Simulation summary

## Bi2Fe2O7 [Fd-3m]
HSE results
calculated band gap in one spin channel: 2.44 eV

## C11H17NO5 [P21]
r2SCAN+rVV10 results
per-atom electron population of the occupied N(2p) states: 3.5
barycentre of the filled part of the N 2p band referenced to the valence band edge E$_v$: -2.71 eV